Relaxed structures from a DFT study of La on Zr's site next to Y on Zr's site in HfZrO4 (Pc)

They can include metastable forms and reference structures, such as a clean host or a free molecule. Learned potentials proposed many of the starting structures, and made any amorphous part.

A periodic cell (Hf24LaO96YZr22, charge -2), relaxed in r2SCAN:
144
Lattice="-5.2808 -10.1022 5.078 -5.2348 5.0511 -10.1561 5.2962 -5.0511 -10.1561" pbc="T T T"
Zr -0.117 -1.187 -17.767
O -1.341 -4.882 -16.527
O -1.362 0.197 -16.48
O -0.69 -2.181 -15.955
O -3.285 -2.874 -15.914
Hf -2.423 -6.215 -15.244
Hf 0.23 -3.869 -15.231
Hf -2.416 -1.173 -15.217
O -3.843 -5.274 -13.963
O -1.293 -4.734 -14.042
O -3.813 -0.189 -13.963
O -1.173 0.21 -13.97
O -2.027 -7.285 -13.503
O 0.661 -2.821 -13.46
O -4.606 -7.966 -13.41
O -4.538 -2.899 -13.405
O -1.956 -2.104 -13.361
Zr -2.783 -8.932 -12.718
La -0.009 -6.291 -12.659
Zr -5.384 -6.238 -12.685
Zr -2.742 -3.877 -12.697
Zr -0.126 -1.172 -12.694
Zr -2.756 1.181 -12.7
Y 2.588 -3.787 -12.641
O -4.023 -10.276 -11.431
O -1.352 -9.882 -11.445
O -4.021 -5.227 -11.413
O 4.005 -4.919 -11.363
O -4.006 -0.189 -11.427
O -1.381 0.22 -11.41
O -1.435 -4.793 -11.323
O 1.366 -5.129 -11.238
O -3.338 -7.891 -10.883
O -5.953 -2.187 -10.861
O -3.321 2.181 -10.865
O -5.952 -7.226 -10.84
O -3.345 -2.837 -10.848
O -0.698 -2.159 -10.848
O 1.877 -2.747 -10.712
O -0.751 -7.256 -10.566
Hf -2.413 -11.245 -10.186
Hf -5.058 -8.923 -10.163
Hf -5.058 -3.869 -10.16
Hf -2.431 -1.167 -10.17
Hf -5.066 1.163 -10.168
Hf 0.23 -8.931 -10.135
Hf -2.446 -6.21 -10.109
Hf 2.843 -6.201 -10.147
Hf 0.205 -3.839 -10.098
O -3.817 -10.26 -8.916
O -1.188 -9.81 -8.894
O -3.834 -5.22 -8.886
O -6.444 -4.858 -8.902
O 4.064 -4.852 -8.869
O -3.824 -0.192 -8.91
O -6.452 0.19 -8.903
O -1.198 0.198 -8.894
O 1.446 -5.254 -8.808
O -1.191 -4.842 -8.84
O -1.865 -12.114 -8.419
O -4.566 2.166 -8.351
O 0.729 -7.953 -8.288
O -4.557 -7.926 -8.341
O -7.194 -7.207 -8.321
O 3.341 -7.224 -8.334
O -4.56 -2.89 -8.324
O -7.186 -2.162 -8.339
O -1.93 -2.151 -8.338
O -1.988 -7.142 -8.187
O 0.683 -2.901 -8.243
Zr -0.145 -11.257 -7.639
Zr -2.769 -8.916 -7.614
Zr 2.512 -8.92 -7.598
Zr -5.402 -6.227 -7.633
Zr -0.13 -6.234 -7.609
Zr -8.037 -3.862 -7.625
Zr -2.755 -3.861 -7.609
Zr 2.498 -3.863 -7.593
Zr -5.392 -1.177 -7.62
Zr -0.148 -1.167 -7.61
Zr -2.78 1.191 -7.632
O -3.997 -5.261 -6.361
O -6.649 -4.866 -6.366
O -4.017 -0.175 -6.386
O -4.024 -10.263 -6.349
O 1.254 -10.288 -6.332
O -1.368 -9.894 -6.338
O -9.249 -5.26 -6.349
O 1.247 -5.248 -6.303
O -1.373 -4.848 -6.317
O -1.39 0.214 -6.348
O -0.746 -12.32 -5.836
O -5.954 -7.232 -5.787
O -8.632 -2.856 -5.819
O -3.327 -2.856 -5.802
O -5.96 -2.194 -5.769
O -0.689 -2.183 -5.79
O -3.342 2.237 -5.832
O -3.327 -7.941 -5.741
O -0.664 -7.235 -5.749
O 1.944 -2.872 -5.745
Hf 0.188 -13.994 -5.097
Hf -2.437 -11.239 -5.057
Hf -5.086 -8.927 -5.073
Hf 0.201 -8.938 -5.07
Hf -2.421 -6.252 -5.103
Hf -7.704 -6.225 -5.097
Hf -5.064 -3.916 -5.123
Hf 0.188 -3.875 -5.082
Hf -2.431 -1.15 -5.083
O -6.48 -4.893 -3.856
O -3.764 -0.098 -3.934
O -3.85 -10.297 -3.809
O -1.201 -9.898 -3.802
O -3.819 -5.394 -3.844
O -9.116 -5.258 -3.834
O -1.198 -4.871 -3.812
O -1.102 0.126 -3.846
O -7.204 -7.216 -3.273
O -4.525 -3.16 -3.33
O 0.686 -2.899 -3.253
O -1.972 -2.164 -3.255
O -1.955 -12.238 -3.221
O -4.592 -7.975 -3.222
O -1.922 -7.232 -3.248
Zr -5.407 -6.225 -2.564
Zr -2.771 -3.925 -2.576
Zr -2.788 -8.919 -2.538
Zr -0.141 -6.247 -2.541
Zr -0.143 -1.191 -2.531
O -4.037 -10.3 -1.254
O -1.409 -9.906 -1.259
O -4.007 -5.259 -1.267
O -1.395 -4.881 -1.258
O -3.408 -2.802 -0.786
O -3.332 -7.925 -0.7
O -5.968 -7.223 -0.729
O -0.743 -2.236 -0.713
Hf -2.458 -11.266 0
Hf -5.088 -8.92 -0.008
Hf -2.453 -6.229 -0.006
O -3.814 -10.282 1.265
O -3.842 -5.24 1.265
O -4.59 -7.928 1.807
